Computed values

With r²SCAN, we obtain for an O atom (bonded to 1 Ga and 3 Zn; 2.26 Å from the defect) at an O vacancy (charge +2; the missing O was bonded to 1 In, 1 Ga and 2 Zn; nearest metals Ga at 2.0 Å, Zn at 2.1 Å, Zn at 2.2 Å, In at 2.4 Å and Ga at 3.5 Å) in glassy InGaZnO4 (remark: not checked against measurements; a learned potential made the glass; without the cell's charged background, about 0.2 eV higher per unit of positive charge; with the core hole its sign may differ) an initial-state O 1s core-level binding energy shift relative to the O average in the defect-free film of 0.38 eV and an initial-state O 1s core-level binding energy shift relative to the same atom in the defect-free structure of 0.76 eV. Calculations on an O atom (bonded to 1 Ga and 3 Zn; 3.84 Å from the defect) at interstitial H (charge +1; as a hydroxyl; nearest metals Ga at 2.2 Å, Zn at 2.4 Å, Zn at 2.5 Å, Zn at 2.6 Å and Ga at 2.7 Å) in amorphous ternary oxide containing gallium and zinc in a mole ratio of 1 to 1 with r²SCAN (remark: not checked against measurements; a learned potential made the glass; without the cell's charged background, about 0.2 eV higher per unit of positive charge; with the core hole its sign may differ) yield an initial-state O 1s core-level binding energy shift relative to the O average in the defect-free film of 0.62 eV and an initial-state O 1s core-level binding energy shift relative to the same atom in the defect-free structure of 0.23 eV. Calculations on an O atom (bonded to 4 In; 3.94 Å from the defect) at an O vacancy (charge +2; the missing O was bonded to 3 In and 1 Zn; nearest metals In at 2.4 Å, Zn at 2.5 Å, In at 2.6 Å, In at 2.6 Å and In at 3.4 Å) in amorphous mixed oxide of indium, gallium and zinc in the atomic proportions 2:1:1 with r²SCAN (remark: not checked against measurements; a learned potential made the glass; without the cell's charged background, about 0.2 eV higher per unit of positive charge; with the core hole its sign may differ) yield an initial-state O 1s core-level binding energy shift relative to the O average in the defect-free film of -0.06 eV and an initial-state O 1s core-level binding energy shift relative to the same atom in the defect-free structure of 0.13 eV. With r²SCAN, we obtain for an O atom (bonded to 2 In, 1 Ga and 1 Zn; 3.35 Å from the defect) at interstitial H (charge +1; as a hydroxyl; nearest metals Zn at 2.3 Å, Zn at 2.5 Å, Zn at 2.5 Å, In at 2.6 Å and In at 2.7 Å) in amorphous mixed oxide of indium, gallium and zinc in the atomic proportions 3:1:2 (remark: not checked against measurements; a learned potential made the glass; without the cell's charged background, about 0.2 eV higher per unit of positive charge; with the core hole its sign may differ) an initial-state O 1s core-level binding energy shift relative to the O average in the defect-free film of 0.03 eV and an initial-state O 1s core-level binding energy shift relative to the same atom in the defect-free structure of 0.05 eV.